DFT results

Ru substituting for Si at the coincidence interface of tetragonal MoSi2(110) with Ta-terminated WC-type TaN(0001), solute occupying an Si site 1.0 Å from the interface plane, one per 0.71 nm², surface cells matched 4:9, rotated by 0.1°, TaN strained 2.8% and 2.5% by r²SCAN (remark: not checked against measurements; an idealized interface, with no sites tried inside the TaN; may not be fully relaxed) -> solute segregation energy, referenced to a substitutional site in bulk MoSi2 (negative values favour segregation) -3.26 eV
Mn_Mo at the coincidence interface of tetragonal MoSi2(110) with elemental Ti(0001), Mo site, d = 3.4 Å from interface, 0.71 nm²/solute atom, surface cells 4:9, twist θ = 0.1°, ε(Ti) = 2.8% and 2.5% by r²SCAN (remark: not checked against measurements; an idealized interface, with no sites tried inside the Ti) -> solute segregation energy, referenced to a substitutional site in bulk MoSi2 (negative values favour segregation) -0.22 eV
Al-substituted Si site at the tetragonal MoSi2(110)–bcc Ta(110) coincidence-lattice interface, one solute per 1.06 nm² of interface, lattice-matched at 3:7 surface cells with a 24.7° twist, mismatch strain of 1.4% and -3.1% taken up by Ta by RPBE (remark: not checked against measurements; an idealized interface, with no sites tried inside the Ta) -> E_seg at the most stable segregation site, relative to a substitutional site in bulk MoSi2 (negative if bound) 0.15 eV
Al_Mo substitutional defect at the (114) symmetric [1-10]-tilt grain boundary in C11b MoSi2, 1 solute atom per 0.81 nm² by PBEsol (remark: not checked against measurements) -> E_seg at the most stable segregation site, relative to a substitutional site in bulk MoSi2 (negative if bound) -1.35 eV
Ti substituting for Mo at the tetragonal MoSi2(110)/N-terminated TiN(111) coincidence interface, area per solute 0.71 nm², supercell with 4:9 surface cells, rotation angle 0.1°, in-plane strains in TiN of 0.9% and 0.6% by RPBE (remark: not checked against measurements; an idealized interface, with no sites tried inside the TiN; the solute relaxes over 1 Å off that site) -> E_seg at the most stable segregation site, relative to a substitutional site in bulk MoSi2 (negative if bound) -2.32 eV
C-on-Si substitution at the tetragonal-MoSi2(110)/wurtzite-AlN(000-1) coincidence interface, N-terminated on the AlN side, solute on the most compressed Si site, one per 0.71 nm², 4:9 cell match, 0.1° rotation, AlN strain -2.8% and -3.1% by r²SCAN (remark: not checked against measurements; an idealized interface, with no sites tried inside the AlN; the solute relaxes over 1 Å off that site) -> solute segregation energy, referenced to a substitutional site in bulk MoSi2 (negative values favour segregation) -1.07 eV